Simulation summary

Crystal	System	Method	Remark	min. d(Zn–Mo), adsorbate Zn to surface Mo [Å]
ZnMe2 adsorbed on bare Mo(110)	associative (non-dissociative) adsorption at 0.89 nm⁻²	vdW-DF2	at best metastable, as a reacted form is lower in r2SCAN+rVV10	2.73